Calculated properties

Compound & Case & Functional & Remark & IR intensity per cell summed over both in-plane directions [km/mol] \\
\hline
α-quartz SiO2(0001) slab with geminal silanols at 9.7 per nm² & band of the Si-O stretch of OH bonded to Si (mixed with the bend of OH bonded to Si; motion of the slab's own bonds; the lower in wavenumber of 2 such; one mode per cell) at the reacting site after the step O-H* + HfCl4 → O-HfCl3* + HCl, A_cell = 1.4 nm² & DFT-PBEsol & not checked against measurements; the product may have lower forms; less sure, as it couples to atoms that were held; rough, from few k-points & 48 \\